OFR2 run on ScCoFeSi2 (space group I-4m2) finished: N(E) within ~0.4 eV of E_F = 0.584 states/eV per atom
HSE06 run on NaRuBi2O6 (space group R3), Na_i (q = 0) defect, 30-site supercell finished: N(E) within ~0.4 eV of E_F = 0.335 states/eV per atom
PBEsol run on Sr4SiGe3 (space group Pmm2), Ga_Ge defect (site 1 of 3), 1 out of 12 finished: N(E) within ~0.4 eV of E_F = 0.409 states/eV per atom
rev-vdW-DF2 run on Ti2SnS2SeTe3 (space group P1) finished: N(E) within ~0.4 eV of E_F = 0.473 states/eV per atom, alloy formation enthalpy from the R3 parent compounds Ti3S2SeTe3 and Sn3S2SeTe3 = 26.82 meV/atom
HISS run on TiMoCu (space group P4/nmm), Mo_Cu (q = 0) defect, 24-site supercell finished: N(E) within ~0.4 eV of E_F = 0.403 states/eV per atom
LDA run on RhCo3 (space group R-3m), Ni_Co defect (site 4 of 4), 16.7% Ni-doped finished: N(E) within ~0.4 eV of E_F = 1.462 states/eV per atom, spin polarization near the Fermi level = -25.00 %, net spin magnetic moment per cell = 8.589 Bohr magnetons, largest local spin magnetic moment μ_spin = 1.654 Bohr magnetons
PBEsol run on Mn2Fe4CoPd5 (space group Pmm2) (remark: not the ground state) finished: N(E) within ~0.4 eV of E_F = 0.952 states/eV per atom, spin polarization near the Fermi level = -45.11 %, largest local spin magnetic moment μ_spin = 3.761 Bohr magnetons
r2SCAN+rVV10 run on MnFe2PtNi12 (space group I4/mmm) finished: N(E) within ~0.4 eV of E_F = 0.721 states/eV per atom, spin polarization near the Fermi level = -57.77 %, largest local spin magnetic moment μ_spin = 3.779 Bohr magnetons
HSE06 run on Hf3Zr2Ge3 (space group P63/mcm), In_Ge defect, 1 out of 12 finished: N(E) within ~0.4 eV of E_F = 0.377 states/eV per atom
HSE06 run on Y5Ge3 (space group Fmmm), C_i (q = 0) defect, 32-site supercell finished: N(E) within ~0.4 eV of E_F = 0.527 states/eV per atom
PBEsol run on LaYAl2 (space group Fm-3m), Pb substituting for Al, 1 in 16 finished: N(E) within ~0.4 eV of E_F = 0.481 states/eV per atom
PBEsol run on Mg2Ir5B2As (space group P4/mbm), neutral Mg-on-Ir antisite (14-fold site), 40-atom cell finished: N(E) within ~0.4 eV of E_F = 0.278 states/eV per atom
PBEsol run on half-Heusler MgNiSb, Cd_Mg defect, 1 out of 8 finished: N(E) within ~0.4 eV of E_F = 0.464 states/eV per atom
HSE06 run on PuRh3 (space group Pm-3m), Sn_Rh defect, 1 out of 24 finished: N(E) within ~0.4 eV of E_F = 0.576 states/eV per atom, spin polarization near the Fermi level = 3.61 %, net spin magnetic moment per cell = 26.91 Bohr magnetons, largest local spin magnetic moment μ_spin = 4.146 Bohr magnetons
LDA run on ZrPd2Au (space group I4/mmm), Ag_Pd defect, 1 out of 16 finished: N(E) within ~0.4 eV of E_F = 0.373 states/eV per atom
mBEEF run on A15 Mo3Pt (space group Pm-3n) finished: N(E) within ~0.4 eV of E_F = 1.008 states/eV per atom
r2SCAN run on TaMoRh3Co3 (space group P-6m2) finished: N(E) within ~0.4 eV of E_F = 0.686 states/eV per atom, spin polarization near the Fermi level = -26.41 %, largest local spin magnetic moment μ_spin = 1.361 Bohr magnetons
HSE06 run on Ta4Nb3VC8 (space group P2/m), neutral vanadium-on-Nb antisite defect (site 1 of 2), 32-site supercell finished: N(E) within ~0.4 eV of E_F = 0.313 states/eV per atom
r2SCAN run on Mg2Pt9Sb (space group P4/mmm), Li_Mg defect, 1 out of 8 finished: N(E) within ~0.4 eV of E_F = 0.595 states/eV per atom
HSE06 run on NbCo4Ag (space group F-43m), H_i (q = 0) defect, 24-site supercell (remark: doubtful: the cells may be in different spin or electronic states, so their differences needn't come from the stated change) finished: N(E) within ~0.4 eV of E_F = 0.343 states/eV per atom, spin polarization near the Fermi level = -9.28 %
TM run on 6R-tantalum disulfide finished: N(E) within ~0.4 eV of E_F = 0.514 states/eV per atom
r2SCAN run on Sc5Bi3S (space group P63/mcm), W_Bi defect, 5.56% W-doped finished: N(E) within ~0.4 eV of E_F = 0.707 states/eV per atom
rVV10 run on CaCuSn (space group P31m), Ca_i (q = 0) defect, 27-site supercell finished: N(E) within ~0.4 eV of E_F = 0.463 states/eV per atom
HSE06 run on Ir2CoNi (space group I4/mmm), Fe substituting for Ni, 1 in 8 finished: N(E) within ~0.4 eV of E_F = 0.448 states/eV per atom, spin polarization near the Fermi level = -31.86 %, net spin magnetic moment per cell = 45.92 Bohr magnetons, largest local spin magnetic moment μ_spin = 3.532 Bohr magnetons
r2SCAN run on Ir4Co5 (space group I4/mmm) finished: N(E) within ~0.4 eV of E_F = 1.108 states/eV per atom, spin polarization near the Fermi level = -29.89 %, largest local spin magnetic moment μ_spin = 1.940 Bohr magnetons
r2SCAN run on Ru3NiAl6 (space group Amm2), V_Ru (q = 0) defect (next to 9 Al, 4 Ni and 1 Ru), 30-site supercell finished: N(E) within ~0.4 eV of E_F = 0.274 states/eV per atom
HISS run on HfCo5 (space group F-43m), Co_Hf (q = 0) defect, 24-site supercell finished: N(E) within ~0.4 eV of E_F = 0.343 states/eV per atom
r2SCAN-L run on ScCoP (space group Pnma) finished: N(E) within ~0.4 eV of E_F = 0.698 states/eV per atom
r2SCAN run on W2Ti2Mo4Se15S (space group P1) finished: N(E) within ~0.4 eV of E_F = 0.325 states/eV per atom
HSE06 run on MgY2Ni (space group P4/mmm), Al_Ni defect, 12.5% Al-doped finished: N(E) within ~0.4 eV of E_F = 0.559 states/eV per atom
r2SCAN run on Cr3Si (space group Pm-3n), Sn substituting for Si, 1 in 8 finished: N(E) within ~0.4 eV of E_F = 0.674 states/eV per atom
BEEF-vdW run on Ta8Ge5 (space group R-3m), Sn_Ge defect (12-fold site), 1 out of 10 finished: N(E) within ~0.4 eV of E_F = 0.607 states/eV per atom